{"formula": "the aqueous equilibrium [Co(H2O)6]²⁺ + NO2⁻ ⇌ [Co(NO2)(H2O)4]⁺ + 2 H2O", "case": "ligand, in any protonation state: nitrite", "xc": "PBE0-D3(BJ)/SMD//B3LYP-D4 with 12 explicit outer waters", "remark": "the same calculation in ωB97M-V/SMD missed its lab check; the method's mean absolute error on like measurements is 2.2 log units", "log10 of the binding constant at 25 °C": 3.0}
{"formula": "[Pb(H2O)6]²⁺ + C3H2O4²⁻ = [Pb(C3H2O4)(H2O)3] + 3 H2O (aqueous)", "case": "ligand, in any protonation state: malonate", "xc": "ωB97M-V/SMD//B3LYP-D4 with no outer waters", "remark": "this method missed its lab check; the method's mean absolute error on like measurements is 8.1 log units", "log10 of the binding constant at 25 °C": 12.2, "standard Gibbs energy of reaction at 25 °C [kJ/mol]": -69.5}